Simulation summary

low-density amorphous structure of InGaZnO<sub>4</sub> at 4.75 grams per cubic centimetre, O vacancy holding one H (charge 0; as H on metal; the missing O was bonded to 2 In and 1 Zn; nearest metals Zn at 1.7 Å, In at 2.3 Å, In at 2.4 Å, Ga at 3.2 Å and Ga at 3.7 Å) | LAK on r²SCAN geometries (remark: not checked against measurements; a learned potential made the glass; this form is never the stable one in HSE06) | standard deviation of the whole ESR pattern from In, Ga and H hyperfine splittings 494.9 mT | standard deviation of the whole ESR pattern from In, Ga and H hyperfine splittings (without the nucleus that adds most) 32.0 mT | participation ratio of the spin (as a share of a cell of about 170 atoms) 0.034